Calculated properties

Within HISS, an interstitial O2 molecule in amorphous InGaZnO4 (cooled at 270 K/ps) (at a site beside a void where it rests at charge 0 as a triplet O2 molecule, with O bonded to no metal, and O bonded to In at 2.59 Å, Fermi level at the conduction band minimum, against O2 gas) (remark: a learned potential made the glass; not checked against measurements, and a related check on crystals missed; without dispersion; one site in one model) is found to have a formation energy (charge 0) of 0.72 eV, a formation energy (charge -1) of -0.80 eV and a formation energy (charge -2) of -1.26 eV.
Within hybrid DFT (HSE06), nitrogen incorporated in place of oxygen in an amorphous oxide of In, Ga and Zn in the atomic ratio 2:1:1 (at an O site originally bonded to Ga at 1.79 Å, Zn at 1.93 Å, In at 2.08 Å, Fermi level at the conduction band minimum, against ½N2 and ½O2) (remark: a learned potential made the glass; not checked against measurements, and a related check on crystals missed; a single hole may be bound too weakly; one site in one model) is found to have a formation energy (charge 0) of 4.67 eV.
Within hybrid DFT (HSE06), interstitial fluorine in amorphous indium gallium zinc oxide (In:Ga:Zn = 1:1:4) (at a site where it rests at charge -1 as a fluoride ion, with F bonded to Zn at 1.93 Å, Zn at 2.15 Å, Fermi level at the conduction band minimum, against ½F2) (remark: a learned potential made the glass; not checked against measurements; one site in one model) is found to have a formation energy (charge -1) of -3.06 eV.
Within optB88-vdW//rev-vdW-DF2, SiH3SiH2/Si-terminated TaSi2(10-12) with an I precoverage of 6.5 nm⁻² (1.53 nm² cell) (remark: the same calculation in rev-vdW-DF2 missed its lab check on clean surfaces; the surface itself rearranges; an adsorbed state may be short-lived; the search may have missed a lower arrangement of the layer) is found to have a formation energy (against SiH4(g) and H2(g)) of 0.75 eV and a change in adsorption energy from the clean surface (positive if weaker) of 1.75 eV.